{"compound": "Ta2O5", "space_group": "Cmmm", "system": "(010) surface, 19.5 Å film", "method": "SCAN", "valence band maximum below the vacuum level [eV]": 5.90}
{"compound": "Re2AlB2", "space_group": "Cmmm", "method": "r2SCAN", "unit-cell parameter a [Å]": 3.042, "cell length b [Å]": 11.53, "cell length c [Å]": 3.024}
{"compound": "Ga3As2Bi", "space_group": "Cm", "system": "Ge_As (site 1 of 4), 25% Ge doping", "method": "PBE", "unit-cell parameter a [Å]": 22.23, "cell length b [Å]": 4.129, "cell length c [Å]": 7.404, "mean dopant–neighbour distance over the 4 closest atoms [Å]": 2.478, "ΔV/V (per-atom volumes) [%]": -0.058}
{"compound": "CaCu2Pt3", "space_group": "Cmmm", "method": "revPBE", "E_f [eV atom⁻¹]": -0.46}
{"compound": "matlockite (PbFCl)", "space_group": "P4/nmm", "system": "(100) surface, 10.2 Å film", "method": "LDA", "CBM depth below vacuum [eV]": 3.27}
{"compound": "ScCu2AlO4", "space_group": "P-3m1", "system": "neutral O vacancy (next to 1 Cu and 3 Sc), 32-atom cell, from the pure elements", "method": "r2SCAN", "energy of formation [eV]": 5.95}
{"compound": "HfZr2WO8", "space_group": "P-4m2", "method": "LDA", "cell volume per atom [Å^3/atom]": 10.3}
{"compound": "Na2TaNbO6", "space_group": "Fm-3m", "method": "PBE", "isotropic shear modulus μ (Hill approximation) [GPa]": 107.6, "polycrystalline Young's modulus (Hill) [GPa]": 271.1, "second-order elastic constant C11 [GPa]": 420.6, "second-order elastic constant C12 [GPa]": 71.89, "second-order elastic constant C44 [GPa]": 77.08, "max. Γ phonon freq. (computed cell) [1/cm]": 928.4}